Hᵢ–Nᵢ in monoclinic HfO₂ (total spin moment of 1 μB in the +1 charge state and 0 μB in the 0 charge state, with a metastable structure in the 0 charge state) was studied in DD-r2SCAN (remark: one charge is never the lowest (negative U)), where its mass-weighted displacement ΔQ between the charge states (+1/0) equals 2.94 amu^½ Å and its largest displacement of an atom between the charge states (+1/0) equals 0.26 Å.
The reaction N-H* + SiMe2(C2H4CF3)(NMe2) → N-SiMe2(C2H4CF3)* + HNMe2 (SiMe2(C2H4CF3)(NMe2) = (dimethylamino)dimethyl(3,3,3-trifluoropropyl)silane) on amorphous Si₃N₄ film surface with NH₂ and NH site densities of 4.3 and 4.3 nm⁻², respectively (surface cell area 1.16 nm²) was studied in rev-vdW-DF2//r2SCAN+rVV10 (remark: not checked against measurements; its edge-sharing tetrahedra may be unusually reactive; one patch of a glass that a learned potential made; the slab has a lower form), where its reaction energy (from the separated reactants to the adsorbed products) equals -0.85 eV, its reaction energy (from the separated reactants to the separated products) equals -0.49 eV and its desorption energy of the gaseous product equals 0.36 eV.
Within r2SCAN, amorphous Pd₇₈Cu₆Si₁₆ with one Pd atom replaced by Hg (mean value over the sites sampled) (remark: this method missed its lab check; a learned potential made the glass; only 2 sites gave a value; sites were chosen for an easy hop of the host's atom) is found to have an activation energy of the vacancy hop relative to Pd's own (barrier difference less binding) of -0.30 eV.
A Zn atom (bonded to 4 O; to 5 O without the defect; 2.43 Å from the defect) at interstitial H (charge +1; as a hydroxyl; nearest metals Ga at 2.3 Å, Ga at 2.4 Å, Zn at 2.4 Å, Ga at 2.7 Å and Ga at 2.8 Å) in amorphous GaZnO_x (Ga/Zn = 5/1) was studied in r2SCAN (remark: such values missed their lab check; a learned potential made the glass), where its quadrupole coupling C_Q of ⁶⁷Zn equals -20.8 MHz and its field-gradient asymmetry η equals 0.36.
Si2Cl6 adsorbed on hydroxylated α-Al2O3(0001), with 15.3 bridging OH per nm² (coverage 0.73 per nm², intact) was studied in ωB97M-V//r2SCAN+rVV10 (remark: not checked against measurements; partly dissociated, with a bond stretched by over 18%; a bond of the surface opens), where its adsorption energy (negative if bound) equals -0.95 eV.
Ga₂Hf (I4₁/amd, no. 141) (DFT-r2SCAN optimised crystal structure) was studied in r2SCAN with spin–orbit coupling, where its ballistic conductance per area (across the (001) plane) equals 0.305 ×10¹⁵ S/m², its ballistic conductance per area (across the (100) plane) equals 0.432 ×10¹⁵ S/m², its ballistic conductance per area (across the (110) plane) equals 0.444 ×10¹⁵ S/m², its ballistic conductance per area (across the (101) plane) equals 0.429 ×10¹⁵ S/m² and its ballistic conductance per area (across the (111) plane) equals 0.443 ×10¹⁵ S/m².
Within RPBE on r2SCAN geometries, vacancy-assisted Ag migration in MoSi₂ (I4/mmm, no. 139) (Mo sublattice, paired with V_Mo, rich limits at the elemental references or the onset of spontaneous vacancy formation, other compounds not considered) (remark: the same calculation in r2SCAN missed its lab check; may not be converged with the cell's size; an upper bound; diffusion in real samples may be far faster) is found to have an activation energy of diffusion with equilibrium vacancies (Mo-rich) of 9.24 eV and an activation energy of diffusion with equilibrium vacancies (Si-rich) of 7.86 eV.
Within r2SCAN, the (6̄ 4 2 11)/(3 2̄ 1̄ 1̄) asymmetric grain boundary (43°) in hcp Ru is found to have an excess volume per area of 0.34 Å and a shortest Ru-Ru distance of 2.32 Å.
the third transition state in the aqueous cleavage of the Si-O bond of Si(OSi(OH)3)2F-OSi(OH)3 (a cluster model of SiO2) by HF2⁻ (3 further explicit waters, etchant at 1 mol/L, associative path; at this point: Si-O breaks) was studied in B3LYP-D4/C-PCM, where its Si-O distance (bond to the leaving group) equals 2.232 Å and its magnitude of the imaginary frequency equals 119 cm-1.
the gas-phase reaction SiCl3N(CH3)2 → CH3NCH2 + SiHCl3 was studied in optB88-vdW//PBE0-D3(BJ) (remark: not checked against measurements), where its reaction enthalpy at 298 K equals 153.6 kJ/mol.
Al(CH₃CH(CH₂)CH₃)2Br* dissociation to Al(CH₃CH(CH₂)CH₃)Br* + CH₃CH(CH₂)CH₃* on the Al/Sc termination of Al₃Sc(111) was studied in harmonic transition-state theory on rev-vdW-DF2 (remark: this method missed its lab check on barriers), where its log10 of the forward rate constant in s⁻¹ (200 °C) equals 5.9, its log10 of the forward rate constant in s⁻¹ (300 °C) equals 7.0, its log10 of the forward rate constant in s⁻¹ (400 °C) equals 7.8, its log10 of the backward rate constant in s⁻¹ (300 °C, per site at unit coverages) equals 6.3 and its log10 of the reaction probability per collision from the gas (300 °C) equals 0.0.
Within optB88-vdW//rev-vdW-DF2, the reaction 2 NiCp2(g) + SiHCl3(g) + 3 H2(g) → Ni2Si(s) + 4 CpH(g) + 3 HCl(g) (remark: this method missed its lab check, putting depositions too far uphill) is found to have an electronic reaction energy of -0.93 eV, a reaction free energy with each gas at 1 bar (200 °C) of -1.58 eV, a reaction free energy with each gas at 1 bar (300 °C) of -1.77 eV and a reaction free energy with each gas at 1 bar (400 °C) of -1.94 eV.
gaseous W(CO)(N2) (name: carbonyl(dinitrogen)tungsten) was studied in r2SCAN-D4//ωB97X-D3(BJ) (remark: not checked against measurements; a ground state's spin is unsure; an electronic state is unsure; lacks the spin-orbit correction; not a one-electron transition, so may not be a spectrum's first strong band), where its vertical electron affinity equals 1.32 eV.
gaseous Ag(NH3)⁺ (singlet, cation of: amminesilver) was studied in ωB97X-D3(BJ), where its Ag-N distance equals 2.198 Å.
An F atom (in F2Hf; bonded to Hf; one of 2 alike) of reacted HfF4 (split into F2Hf (on O) and 2 × F (on Si)) on dried non-crystalline SiO₂ with strained, surface-exposed Si and free OH at an areal density of 1.4 nm⁻² (adsorption density 0.69 nm⁻²) was studied in PBEsol ΔSCF on r2SCAN+rVV10 geometries (remark: its lab check passed, but had no case like this; one small patch, and a learned potential made the glass; the surface is metastable, as it has a lower form; other products may be lower), where its core-level F 1s binding energy (from the vacuum level of the adsorbate-free surface, calibrated to one measured line) equals 690.92 eV.
Within r2SCAN+rVV10, a vacuum-separated Hf₀.₅Zr₀.₅O₂ (101) slab containing 4 cation planes and constructed from the non-centrosymmetric orthorhombic structure (space group Pca2_1) (P_s along c, interleaved Hf and Zr atomic layers, each surface carrying 3 H₂O and the positive one donating 1 H⁺ to the negative one, counts per 37 Å² cell) (remark: not checked against measurements) is found to have a change from the bulk in the spacing between cation layers 1 and 2 (counted from the polarization's positive face) of -7.4 %, a change from the bulk in the spacing between cation layers 2 and 3 (counted from the polarization's positive face) of 3.4 % and a change from the bulk in the spacing between cation layers 3 and 4 (counted from the polarization's positive face) of -1.7 %.
Within PBEsol, a Sn_Ni center in β-AlNi (remark: not checked against measurements) is found to have an isotropic principal value of the elastic dipole (positive if it expands the crystal) of 16.0 eV.
The reaction MoCl5 → MoCl4* + Cl* at a full inhibitor layer of butylphosphonic acid (bound by BuPO3H2 → PC4H10O3* + ½ H2; 5.4 per nm²) on clean copper (111) surface (in-plane cell area 1.48 nm², pressure of the gas 10 Pa) was studied in transition-state theory on r2SCAN+rVV10 (remark: not checked against measurements; a higher saddle may lie on the way; a lower path may exist; from a constrained structure, not a true saddle; the inhibitors move aside, over an unknown barrier; the top may be a constrained point on the way into the layer; with estimated vibrations), where its log10 of the reverse rate constant in s⁻¹ (400 °C) equals 7.1.
oxygen vacancy in amorphous indium–gallium–zinc oxide (In:Ga:Zn atomic ratio 5:1:6) (S6 (162-atom structural model)) was studied in HSE06 + transition-state theory with r2SCAN prefactors (remark: a learned potential made the glass; not checked against measurements), where its log10 of the defect's diffusivity in cm²/s (charge +2, at 100 °C) equals -13.3, its log10 of the defect's diffusivity in cm²/s (charge +2, at 200 °C) equals -10.8, its log10 of the defect's diffusivity in cm²/s (charge +2, at 300 °C) equals -9.2 and its log10 of the defect's diffusivity in cm²/s (charge +2, at 400 °C) equals -8.2.
O* on Mo(110) with 6.8 pre-adsorbed O* per nm² (supercell area of 1.75 nm²) was studied in optB88-vdW//rev-vdW-DF2 (remark: the same calculation in rev-vdW-DF2 missed its lab check on clean surfaces), where its formation energy (against H2O(g) and H2(g)) equals -1.51 eV.
Within HSE06 on r2SCAN geometries, an In atom (bonded to 6 O; 2.61 Å from the defect) at interstitial H (charge +1; as a hydroxyl; nearest metals In at 2.6 Å, In at 2.6 Å, In at 2.7 Å, In at 3.1 Å and In at 3.3 Å) in amorphous In-Ga-Zn oxide (In:Ga:Zn = 3:1:2) (remark: such values missed their lab check, which had only other elements; a learned potential made the glass) is found to have a quadrupole coupling C_Q of ¹¹⁵In of 191 MHz.
Within ωB97X-D3(BJ), gaseous SnCl4(NMe3) (name: tetrachloro(trimethylamine)tin) is found to have a largest Cl-Sn-N angle of 180 degrees.
Within r2SCAN with HSE06 band edges, a C_O center in anatase O₂Ti (I4₁/amd, no. 141) (chemical potentials referenced to the elemental phases) (remark: an unsure finite-size correction; not checked against measurements) is found to have a formation energy with Fermi level in mid gap of -0.01 eV and a most stable charge with Fermi level in mid gap of 6 e.
Within r2SCAN, a free-standing 0.94 nm thick (110) film of Rh (Fm3̄m, no. 225) (7 ML thick) (remark: magnetic here, unlike the bulk, perhaps spuriously; functionals differ widely on its moments; another spin state competes) is found to have a largest atomic magnetic moment of 0.92 μB, a lowest atomic magnetic moment (negative if opposed to the largest) of 0.11 μB and a net sum of the atomic magnetic moments (per 7-atom cell) of 3.52 μB.